Relaxed structures from a DFT study of a free-standing 1.14 nm thick (001) film of TaP (I41md); 8 atomic layers, unlike faces with the top one Ta-terminated, with 9 O atoms/nm² adsorbed in an ordered layer on the top face

They can include metastable forms, forms that only their symmetry keeps from distorting, and reference structures, such as a clean host or a free molecule. Many lattices were held, and may come from another functional.

A film (1 O, 4 P and 4 Ta atoms), relaxed in PBEsol:
9
Lattice="3.3248 0 0 0 3.3248 0 0 0 24.5" pbc="T T F"
P 1.801 0.006 7.439
Ta 0.138 1.669 8.371
P 0.139 0.006 10.265
Ta 1.801 1.669 11.212
P 0.139 1.67 13.09
Ta 1.801 0.007 14.025
P 1.801 1.67 15.893
Ta 0.138 0.006 17.064
O 0.138 1.669 18.144

A film (1 O, 4 P and 4 Ta atoms), relaxed in PBEsol:
9
Lattice="3.3248 0 0 0 3.3248 0 0 0 24.5" pbc="T T F"
P 1.743 0.098 7.499
Ta 0.08 1.76 8.422
P 0.079 0.098 10.314
Ta 1.741 1.76 11.254
P 0.078 1.759 13.146
Ta 1.74 0.097 14.058
P 1.737 1.76 16.015
Ta 0.074 0.098 16.993
O 0.068 0.109 18.725

A film (1 O, 4 P and 4 Ta atoms), relaxed in PBEsol:
9
Lattice="3.3248 0 0 0 3.3248 0 0 0 24.5" pbc="T T F"
P 1.676 0.098 7.454
Ta 0.013 1.76 8.387
P 0.013 0.098 10.282
Ta 1.676 1.76 11.229
P 0.013 1.76 13.109
Ta 1.676 0.098 14.064
P 1.676 1.76 15.888
Ta 0.013 0.098 17.02
O 1.676 0.098 18.081

A film (1 O, 4 P and 4 Ta atoms), relaxed in r2SCAN:
9
Lattice="3.3248 0 0 0 3.3248 0 0 0 24.5" pbc="T T F"
P 1.676 0.098 7.369
Ta 0.013 1.76 8.334
P 0.013 0.098 10.246
Ta 1.676 1.76 11.214
P 0.013 1.76 13.113
Ta 1.676 0.098 14.09
P 1.676 1.76 15.927
Ta 0.013 0.098 17.08
O 1.676 0.098 18.143
